PBE run on Ge2MoCrTe6, 2D sheet (remark: doubtful) finished: density of states within about 0.2 eV of the Fermi level = 0.891 states/eV per atom, spin polarisation near the Fermi level = 0.69 %
PBEsol run on Ru2CoPdSi8 in R3m finished: volume = 14.4 Å³/atom
PET-OMat-S (machine-learned potential) run on SnZnSeTe in Pm finished: formation energy = -0.35 eV/atom
LDA run on Ni5Pt2Fe in P4/mmm, #123 finished: net magnetic moment = 0.82 μB/atom
r2SCAN run on CoLiCsF4 in P4/mmm, #123, at 3 GPa finished: largest spin moment on one atom = 2.506 μB
r2SCAN run on TiB in Pnma, #62, +1.6% biaxial strain in the (001) plane finished: density of states within about 0.2 eV of the Fermi level = 0.458 states/eV per atom
PBEsol+D3(BJ) run on Na3SbAs2Br2 in Fmm2, #42 (remark: doubtful) finished: density of states within about 0.2 eV of the Fermi level = 0.374 states/eV per atom
r2SCAN run on Ga6P5As in P3m1, #156, +6.75% shear strain between [0001] and [1-100] (remark: without LO-TO splitting) finished: highest zone-center phonon frequency = 386 cm-1